Computed values

| crystal | symmetry | case | method | remark | result | experiment |
|---|---|---|---|---|---|---|
| Au<sub>4</sub>In<sub>7</sub>Pd | P-43m | - | PET-OMAD-S (machine-learned potential) | without LO-TO splitting | highest-frequency Γ mode without LO–TO splitting 160 cm^-1 | - |
| AlGa3Te6 | P1 | - | r2SCAN meta-GGA | - | bulk modulus 26 GPa | - |
| Ir<sub>2</sub>Mg<sub>3</sub> | P-3m1 | - | optB88-vdW | - | DOS near E<sub>F</sub> (about ±0.2 eV) 0.960 states/eV per atom | - |
| Li<sub>2</sub>LuO<sub>6</sub>Br | R-3 | at 8 GPa | AK13 | - | computed direct band gap 2.684 eV | - |
| TiAuAl<sub>2</sub> | P4/mmm | - | HSE06 hybrid DFT | - | lowest zone-center optical phonon frequency (negative if imaginary) 135.9 cm^-1 | - |
| CdFeSn | P4/nmm | - | HSE06 hybrid DFT | doubtful: it includes the strain energy of another functional's geometry | formation energy 0.16 eV per atom | - |
| Ba<sub>2</sub>Al<sub>2</sub>O<sub>5</sub> | C2/m | - | SevenNet-l3i5 (machine-learned potential) | - | formation energy -2.83 eV per atom | - |
| ordered Ga<sub>0.6</sub>Al<sub>0.4</sub>N | Imm2 | - | GGA-PBEsol | without LO-TO splitting | highest-frequency Γ mode without LO–TO splitting 744 cm^-1 | - |
| Ta2O5 | Pmmn | +3% uniaxial strain along [010] | GGA-PBEsol | - | lowest zone-center optical phonon frequency (negative if imaginary) 22.15 cm^-1; lattice thermal conductivity at 300 K, averaged over x, y and z 10.21 W/(m K); isotropic average of the lattice thermal conductivity tensor at 300 K in the absence of isotopic disorder 10.21 W/(m K) | Ta2O5 (phase not stated): thermal conductivity = 0.2 W/(m K) (thin film coating, photothermal displacement) |
| Mg<sub>2</sub>GaAl<sub>2</sub> | P2/m | - | PET-OMat-S (machine-learned potential) | doubtful | lowest zone-center optical phonon frequency (negative if imaginary) 42.87 cm^-1 | - |
| titanite-type CaGe2O5 | C2/c | -3% uniaxial strain along [010] | AM05 | - | computed direct band gap 2.979 eV | - |
| Mg<sub>6</sub>Ga<sub>2</sub>N | Fm-3m | - | PET-OMAD-S (machine-learned potential) | - | lowest zone-center optical phonon frequency (negative if imaginary) 79.31 cm^-1 | - |
| KLa<sub>2</sub>NbO<sub>6</sub> | C2/m | +2% (001) biaxial strain | r2SCAN meta-GGA | - | strain energy per atom 7.546 meV per atom; mean in-plane normal stress in the tension-positive convention 3.684 GPa | - |
| Ag<sub>4</sub>CaSb<sub>2</sub> | R-3m | - | r2SCAN meta-GGA | - | DOS near E<sub>F</sub> (about ±0.2 eV) 0.134 states/eV per atom | - |
| ordered Sn<sub>0.125</sub>Ge<sub>0.75</sub>Si<sub>0.125</sub> | I-4 | +2% (001) biaxial strain | GFN1-xTB (tight binding) | without LO-TO splitting | highest-frequency Γ mode without LO–TO splitting 294 cm^-1 | - |
| CsAcSeTe | R3m | -0.8% uniaxial strain along [0001] | DSH | - | computed VBM–CBM gap 3.38 eV | - |